First-principles data

Formula, Space group, Case, Theory, Remark, Result
BaAgAs, "P63/mmc, no. 194", CB electrons, r2SCAN + SOC, "The undoped crystal's own electrons and holes change the coefficient by 10 μV/K or more up to 10¹⁸ per cm³ at 600 K and up to 10¹⁹ at 900 K, and the second set's often at heavier doping and lower temperature too. Those values, of which some even have their sign reversed, hang on the gap, and on giving electrons and holes the same relaxation time. r2SCAN usually makes a gap too narrow. HSE06 gives these bands a gap of 0.65 eV", Seebeck coefficient at 600 K and a carrier concentration of 1e+18 cm⁻³ -362 μV K⁻¹; Seebeck coefficient at 600 K and a carrier concentration of 1e+19 cm⁻³ -405 μV K⁻¹; Seebeck coefficient at 600 K and a carrier concentration of 1e+20 cm⁻³ -244 μV K⁻¹; Seebeck coefficient at 600 K and a carrier concentration of 1e+21 cm⁻³ -113 μV K⁻¹
AuAlTe2, Pccm, holes, r2SCAN + SOC, -, Seebeck coefficient at 600 K and a carrier concentration of 1e+18 cm⁻³ 526 μV K⁻¹; Seebeck coefficient at 600 K and a carrier concentration of 1e+19 cm⁻³ 331 μV K⁻¹; Seebeck coefficient at 600 K and a carrier concentration of 1e+20 cm⁻³ 165 μV K⁻¹; Seebeck coefficient at 600 K and a carrier concentration of 1e+21 cm⁻³ 70 μV K⁻¹
double perovskite barium indium tantalate, -, mobile holes (h⁺), HSE06 + SOC, -, Seebeck coefficient at 600 K and a carrier concentration of 1e+18 cm⁻³ 835 μV K⁻¹; Seebeck coefficient at 600 K and a carrier concentration of 1e+19 cm⁻³ 636 μV K⁻¹; Seebeck coefficient at 600 K and a carrier concentration of 1e+20 cm⁻³ 438 μV K⁻¹; Seebeck coefficient at 600 K and a carrier concentration of 1e+21 cm⁻³ 244 μV K⁻¹
mercuric tellurite, "P-1, no. 2", CB electrons, r2SCAN + SOC, -, Seebeck coefficient at 600 K and a carrier concentration of 1e+18 cm⁻³ -663 μV K⁻¹; Seebeck coefficient at 600 K and a carrier concentration of 1e+19 cm⁻³ -466 μV K⁻¹; Seebeck coefficient at 600 K and a carrier concentration of 1e+20 cm⁻³ -272 μV K⁻¹; Seebeck coefficient at 600 K and a carrier concentration of 1e+21 cm⁻³ -102 μV K⁻¹
La6MgSn2S14, "P3, no. 143", CB electrons, r2SCAN + SOC, -, Seebeck coefficient at 600 K and a carrier concentration of 1e+18 cm⁻³ -722 μV K⁻¹; Seebeck coefficient at 600 K and a carrier concentration of 1e+19 cm⁻³ -523 μV K⁻¹; Seebeck coefficient at 600 K and a carrier concentration of 1e+20 cm⁻³ -325 μV K⁻¹; Seebeck coefficient at 600 K and a carrier concentration of 1e+21 cm⁻³ -130 μV K⁻¹
tungsten(IV) sulfide, "P-6m2, no. 187", mobile holes (h⁺), r2SCAN + SOC, "The undoped crystal's own electrons and holes change the coefficient by 10 μV/K or more up to 10¹⁸ per cm³ at 900 K, and the second set's often at heavier doping and lower temperature too. Those values hang on the gap, and on giving electrons and holes the same relaxation time. r2SCAN usually makes a gap too narrow. HSE06 gives these bands a gap of 1.59 eV", Seebeck coefficient at 600 K and a carrier concentration of 1e+18 cm⁻³ 532 μV K⁻¹; Seebeck coefficient at 600 K and a carrier concentration of 1e+19 cm⁻³ 335 μV K⁻¹; Seebeck coefficient at 600 K and a carrier concentration of 1e+20 cm⁻³ 154 μV K⁻¹; Seebeck coefficient at 600 K and a carrier concentration of 1e+21 cm⁻³ 66 μV K⁻¹
WO3, P4/nmm, electrons, r2SCAN + SOC, "The undoped crystal's own electrons and holes change the coefficient by 10 μV/K or more up to 10¹⁸ per cm³ at 900 K, and the second set's often at heavier doping and lower temperature too. Those values hang on the gap, and on giving electrons and holes the same relaxation time. r2SCAN usually makes a gap too narrow. HSE06 gives these bands a gap of 1.70 eV", Seebeck coefficient at 600 K and a carrier concentration of 1e+18 cm⁻³ -567 μV K⁻¹; Seebeck coefficient at 600 K and a carrier concentration of 1e+19 cm⁻³ -369 μV K⁻¹; Seebeck coefficient at 600 K and a carrier concentration of 1e+20 cm⁻³ -174 μV K⁻¹; Seebeck coefficient at 600 K and a carrier concentration of 1e+21 cm⁻³ -30 μV K⁻¹
Ag2HgSnTe2S2, "C2, no. 5", mobile holes (h⁺), r2SCAN + SOC, "The undoped crystal's own electrons and holes change the coefficient by 10 μV/K or more up to 10¹⁸ per cm³ at 300 K, up to 10¹⁹ at 600 K and up to 10²⁰ at 900 K, and the second set's often at heavier doping and lower temperature too. Those values, of which some even have their sign reversed, hang on the gap, and on giving electrons and holes the same relaxation time. r2SCAN usually makes a gap too narrow. HSE06 gives these bands a gap of 0.58 eV", Seebeck coefficient at 600 K and a carrier concentration of 1e+18 cm⁻³ -95 μV K⁻¹; Seebeck coefficient at 600 K and a carrier concentration of 1e+19 cm⁻³ 248 μV K⁻¹; Seebeck coefficient at 600 K and a carrier concentration of 1e+20 cm⁻³ 255 μV K⁻¹; Seebeck coefficient at 600 K and a carrier concentration of 1e+21 cm⁻³ 117 μV K⁻¹
La4N2Te2S, "C2/m, no. 12", mobile holes (h⁺), r2SCAN + SOC, "The undoped crystal's own electrons and holes change the coefficient by 10 μV/K or more up to 10¹⁹ per cm³ at 900 K, and the second set's often at heavier doping and lower temperature too. Those values hang on the gap, and on giving electrons and holes the same relaxation time. r2SCAN usually makes a gap too narrow. HSE06 gives these bands a gap of 1.10 eV", Seebeck coefficient at 600 K and a carrier concentration of 1e+18 cm⁻³ 576 μV K⁻¹; Seebeck coefficient at 600 K and a carrier concentration of 1e+19 cm⁻³ 383 μV K⁻¹; Seebeck coefficient at 600 K and a carrier concentration of 1e+20 cm⁻³ 202 μV K⁻¹; Seebeck coefficient at 600 K and a carrier concentration of 1e+21 cm⁻³ 78 μV K⁻¹
KScO2, R-3m, holes, HSE06 + SOC, -, Seebeck coefficient at 600 K and a carrier concentration of 1e+18 cm⁻³ 787 μV K⁻¹; Seebeck coefficient at 600 K and a carrier concentration of 1e+19 cm⁻³ 589 μV K⁻¹; Seebeck coefficient at 600 K and a carrier concentration of 1e+20 cm⁻³ 393 μV K⁻¹; Seebeck coefficient at 600 K and a carrier concentration of 1e+21 cm⁻³ 212 μV K⁻¹
BaNbF7, "P21/m, no. 11", CB electrons, HSE06 + SOC, "The electrons are so heavy that they may hop rather than move in bands, which the calculation assumes", Seebeck coefficient at 600 K and a carrier concentration of 1e+18 cm⁻³ -838 μV K⁻¹; Seebeck coefficient at 600 K and a carrier concentration of 1e+19 cm⁻³ -639 μV K⁻¹; Seebeck coefficient at 600 K and a carrier concentration of 1e+20 cm⁻³ -441 μV K⁻¹; Seebeck coefficient at 600 K and a carrier concentration of 1e+21 cm⁻³ -241 μV K⁻¹
NaBS2O8, "P2/c, no. 13", CB electrons, r2SCAN + SOC, -, Seebeck coefficient at 600 K and a carrier concentration of 1e+18 cm⁻³ -516 μV K⁻¹; Seebeck coefficient at 600 K and a carrier concentration of 1e+19 cm⁻³ -319 μV K⁻¹; Seebeck coefficient at 600 K and a carrier concentration of 1e+20 cm⁻³ -141 μV K⁻¹
ordered ZnTe0.5Se0.5, "P-4m2, no. 115", CB electrons, r2SCAN + SOC, -, Seebeck coefficient at 600 K and a carrier concentration of 1e+18 cm⁻³ -327 μV K⁻¹; Seebeck coefficient at 600 K and a carrier concentration of 1e+19 cm⁻³ -150 μV K⁻¹; Seebeck coefficient at 600 K and a carrier concentration of 1e+20 cm⁻³ -59 μV K⁻¹
SnTeSe4, "P2/m, no. 10", CB electrons, HSE06 + SOC, -, Seebeck coefficient at 600 K and a carrier concentration of 1e+18 cm⁻³ 0 μV K⁻¹; Seebeck coefficient at 600 K and a carrier concentration of 1e+19 cm⁻³ -148 μV K⁻¹; Seebeck coefficient at 600 K and a carrier concentration of 1e+20 cm⁻³ -101 μV K⁻¹
In3SiF7, "Cm, no. 8", mobile holes (h⁺), HSE06 + SOC, -, Seebeck coefficient at 600 K and a carrier concentration of 1e+18 cm⁻³ 698 μV K⁻¹; Seebeck coefficient at 600 K and a carrier concentration of 1e+19 cm⁻³ 500 μV K⁻¹; Seebeck coefficient at 600 K and a carrier concentration of 1e+20 cm⁻³ 302 μV K⁻¹; Seebeck coefficient at 600 K and a carrier concentration of 1e+21 cm⁻³ 108 μV K⁻¹
LaIrGe3, I4mm, electrons, HSE06 + SOC, -, Seebeck coefficient at 600 K and a carrier concentration of 1e+18 cm⁻³ 2 μV K⁻¹; Seebeck coefficient at 600 K and a carrier concentration of 1e+19 cm⁻³ 2 μV K⁻¹; Seebeck coefficient at 600 K and a carrier concentration of 1e+20 cm⁻³ 2 μV K⁻¹; Seebeck coefficient at 600 K and a carrier concentration of 1e+21 cm⁻³ 1 μV K⁻¹